Simulation summary

## NbVN2 (space group Pmm2, #25)
TPSS results
remark: doubtful: the average over energy may be far from the value at the Fermi level itself, and can even change the other way
density of states within about 0.4 eV of the Fermi energy: 0.177 states/eV per atom

## Ba7Ga4As9 (space group Pmmn, #59), La-for-Ba substitution (10-fold site), 1 out of 14
DFT-PBEsol results
density of states within about 0.4 eV of the Fermi energy: 0.084 states/eV per atom